Calculated properties

amorphous InGaZnO4 with a low mass density of 5.53 g cm⁻³, O atom (neighbours Ga at 1.88 Å (which has 4 O), Zn at 2.02 Å (4 O), Zn at 2.04 Å (4 O), In at 2.23 Å (3 O); 4.66 Å from the defect) at an O vacancy holding one H (charge 0; as H on metal; the missing O was bonded to 3 In and 1 Ga; nearest metals Ga at 1.9 Å, In at 2.6 Å, In at 2.6 Å, In at 3.2 Å and Ga at 3.2 Å) / r2SCAN (remark: a learned potential made the glass; this form is never the stable one in HSE06) / net s spin on the atom (in its PAW sphere): 0.006 electrons / net p spin on the atom (in its PAW sphere): 0.069 electrons